DFT results

## trigonal Sc$_{2}$Ge$_{2}$S$_{5}$ (space group P-3m1)
GLLB-SC results
m$_{e}$*: 0.40 mₑ

## tetragonal SnSi$_{5}$ (space group I-4m2)
PBE0 results
calculated largest gap near E$_{F}$: 1.489 eV
calculated energy of the lowest unoccupied state relative to the highest occupied state: 1.489 eV

## ScIn2GaO6 (space group R3), neutral Ga-on-In antisite (site 2 of 2), 40-atom cell, from the pure elements
RPBE results
remark: doubtful: it includes the strain energy of another functional's geometry
E$_{f}$: -0.48 eV

## orthorhombic ruthenium diboride (space group Pmmn), (100) surface plane, 8.5 Å film
r²SCAN+D3(BJ)-ATM results
electronic DOS in a window of about ±0.2 eV centered on the Fermi energy: 0.267 states/eV per atom

## trigonal Pt$_{3}$TeSe$_{5}$ (space group P3m1), substitutional P impurity at the Se site (site 3 of 5), 20% P
rev-vdW-DF2 results
remark: doubtful: the average over energy may be far from the value at the Fermi level itself, and can even change the other way
electronic DOS in a window of about ±0.4 eV centered on the Fermi energy: 0.327 states/eV per atom

## rhombohedral TaSTe (space group R3m), two-dimensional structure, 2 layers
r²SCAN+D3(BJ) results
remark: doubtful
work function φ: 4.97 eV

## hexagonal NbSiC$_{2}$ (space group P6$_{3}$mc), substitutional Ta impurity at the Nb site, 1 in 8
r2SCAN results
remark: doubtful: it includes the strain energy of another functional's geometry
substitutional energy: -0.12 eV

## rutile tin dioxide, neutral Sn monovacancy, 24-atom cell, Sn-rich
LDA results
remark: doubtful: it includes the strain energy of another functional's geometry
E$_{f}$: 12.56 eV

## monoclinic B$_{2}$NAs (space group Pm), substitutional Si impurity at the B site (site 6 of 6), 16.7% Si
PBEsol results
electronic DOS in a window of about ±0.4 eV centered on the Fermi energy: 0.169 states/eV per atom

## rhombohedral HfTaCN (space group R3m), (11-20) surface plane, 4.7 Å film
PBEsol results
surface energy γ: 3.36 J/m^2

## cubic ordered Al$_{0.75}$Ga$_{0.25}$P (space group P-43m)
PBE results
volume: 20.9 Å³/atom

## orthorhombic CoNiAl$_{2}$ (space group Pmma)
PBEsol results
electronic DOS in a window of about ±0.4 eV centered on the Fermi energy: 0.542 states/eV per atom